compound & symmetry & theory & Np–O nearest-neighbor distance [Å] & In–O nearest-neighbor distance [Å] & K–O nearest-neighbor distance [Å] \\
\hline
K2InNpO6 & Fm-3m, No. 225 & r2SCAN meta-GGA & 2.01 & 2.16 & 2.95 \\